{"compound": "Li2Se2", "space_group": "P-1", "method": "HSE06", "calculated minimum direct band gap [eV]": 1.71, "calculated Eg (with SOC) [eV]": 1.50}
{"compound": "trigonal Th2N2S", "space_group": "#164", "method": "HSE06", "calculated E_gap [eV]": 2.42}
{"compound": "hexagonal Sc3Co2In4", "space_group": "#174", "method": "PBEsol", "mean atomic volume [Å³/atom]": 18.5}
{"compound": "hexagonal Sr2Rh12Si7", "space_group": "#174", "system": "(20-21) surface plane", "method": "r²SCAN", "surface energy per unit area [J/m^2]": 1.83}
{"compound": "Sr4CaAl9", "space_group": "R-3m", "method": "linear response in r2SCAN", "electron-phonon interaction constant λ": 0.37}
{"compound": "monoclinic BiCdO2Cl", "space_group": "#11", "method": "r2SCAN, of the electrons alone, at long wavelengths", "birefringence magnitude": 0.120, "index of refraction (n)": 2.105}
{"compound": "HoMn2", "space_group": "P63/mmc", "system": "(11-22) surface", "method": "r²SCAN", "surface energy per unit area [J/m^2]": 1.47}
{"compound": "rhombohedral CdZnSeS", "space_group": "#160", "method": "HSE06", "ΔHf [eV atom⁻¹]": -0.79}